First-principles data

[r²SCAN on HSE06 geometries] monoclinic zirconia, Cl_O–Hf_Zr pair, charge 0, spin 1/2, on the O site with 3 Zr at a mean 2.09 Å, about C1 symmetry, nucleus: Zr with 7 O at 2.06 to 2.29 Å, 3.12 Å from the atom with the most spin (remark: hardly checked against measurements for such a metal; much of the isotropic part may be the PAW potential's error; the isotropic part is numerically unsure by about 3 MHz; the orbital term is left out, and may be large; the isotropic part lacks core polarization; in a test radical the isotropic part was over 25% off the all-electron value): ⁹¹Zr isotropic hyperfine coupling constant = 28.7 MHz